With r²SCAN+rVV10, we obtain for interstitial Ar in In2AsP [P-4m2] a binding energy of one added Ar atom of -3.23 eV, a volume that one added Ar atom takes up of 24.7 Å³ and a change of the cell's net moment with one Ar atom added of 0.00 μB.
Calculations on the Ar interstitial in ferroelectric orthorhombic HfO₂ with DFT (r2SCAN) (remark: with the framework broken) yield a binding energy of one added Ar atom of -6.91 eV.
With DFT (r2SCAN), we obtain for interstitial Ar in CoGaSn [F-43m] a binding energy of one added Ar atom of -7.12 eV, a volume that one added Ar atom takes up of 28.1 Å³ and a change of the cell's net moment with one Ar atom added of 0.60 μB.
With DFT (r2SCAN), we obtain for the Ar interstitial in Mo₃C₂ [R-3c] (remark: with a doubt in its output) a binding energy of one added Ar atom of -9.27 eV.
With DFT (r2SCAN), we obtain for interstitial Ar in Ni2Sn [P63/mmc] (remark: for that concentration alone, with the framework broken) a binding energy of one added Ar atom of -6.11 eV.
Calculations on interstitial Ar in Pd5B [P21/c] with DFT (r2SCAN) (remark: for that concentration alone, with the framework broken) yield a binding energy of one added Ar atom of -5.63 eV.
With DFT (r2SCAN), we obtain for the Ar interstitial in MgHf₃N₄ [Pm-3m] a binding energy of one added Ar atom of -12.52 eV, a volume that one added Ar atom takes up of 23.3 Å³ and a change of the cell's net moment with one Ar atom added of 0.00 μB.
Calculations on the Ar interstitial in hexagonal GdInO₃ with DFT (r2SCAN) yield a binding energy of one added Ar atom of -4.92 eV, a volume that one added Ar atom takes up of 16.5 Å³ and a change of the cell's net moment with one Ar atom added of 0.00 μB.